- O4Ru [C2/c]: r2SCAN+rVV10 energy separation between the two highest valence bands 0.00 eV
- BeBr6GeRb2 [R3]: r2SCAN+rVV10 energy separation between the two highest valence bands 0.87 eV
- ordered Rb0.5Na0.5ZnBr3 [C2/c]: r2SCAN+rVV10 energy separation between the two highest valence bands 0.00 eV
- CaLa2O6Zr [R-3]: r²SCAN energy separation between the two highest valence bands 0.13 eV
- Ba4I6O [P6_3mc]: r2SCAN+rVV10 energy separation between the two highest valence bands 0.00 eV
- B2O7Zn4 [C2]: r²SCAN energy separation between the two highest valence bands 0.06 eV
- Hf2LiN3 [Cmcm]: r²SCAN energy separation between the two highest valence bands 0.09 eV
- AsCa3N [Pm-3m]: r²SCAN energy separation between the two highest valence bands 0.00 eV
- Dy4O4Se3 [Amm2]: r²SCAN energy separation between the two highest valence bands 0.21 eV
- Nb2O10TiU [Fddd]: r²SCAN energy separation between the two highest valence bands 0.00 eV
- LiAgGeO3 [Pnma]: r²SCAN energy separation between the two highest valence bands 0.00 eV
- Cl2H2Th [R-3m]: r2SCAN+rVV10 energy separation between the two highest valence bands 1.29 eV
- C2H6P2S6 [P21/c]: r2SCAN+rVV10 energy separation between the two highest valence bands 0.05 eV
- LiRuSbZr [F-43m]: r²SCAN energy separation between the two highest valence bands 0.00 eV
- AgCaTe3Tm [P2_1/m]: r2SCAN+rVV10 energy separation between the two highest valence bands 0.11 eV
- BaCaO6SrW [P222]: r²SCAN energy separation between the two highest valence bands 0.00 eV
- F6K3Tm [P2_1/c]: r²SCAN energy separation between the two highest valence bands 0.00 eV
- Ba5Er2Al2ZrO13 [P63/mmc]: r²SCAN energy separation between the two highest valence bands 0.00 eV
- Fr2NaGaF6 [R-3m]: r²SCAN energy separation between the two highest valence bands 0.00 eV
- AuBa8P5 [I-4]: r2SCAN+rVV10 energy separation between the two highest valence bands 0.01 eV
- Br4CdRb2 [P2_1/m]: r2SCAN+rVV10 energy separation between the two highest valence bands 0.00 eV
- LaPaGe2O8 [I-4m2]: r²SCAN energy separation between the two highest valence bands 0.00 eV
- BrClF8K2 [Immm]: r²SCAN energy separation between the two highest valence bands 0.62 eV
- RbKNa2S2 [P4mm]: r2SCAN+rVV10 energy separation between the two highest valence bands 0.00 eV